Simulation summary

With r2SCAN+rVV10, we obtain for the band of the antisymmetric Hf-O stretch of O bonded to two Hf and Mo (mixed with the skeletal bend at Mo bonded to Cl and five O; skeletal bend at Hf bonded to seven O; one mode per cell) at the reacting site after the step O-H* + MoO2Cl2 → O-MoO2Cl* + HCl on hydroxylated (001)-oriented monoclinic HfO2 surface with 7.6 × 10¹⁴ bridging OH/cm² (supercell cross-section 1.1 nm²) (remark: not checked against measurements; the product may have lower forms; less sure, as it couples to atoms that were held) an infrared intensity (per cell, field normal to the surface) of 52 km/mol.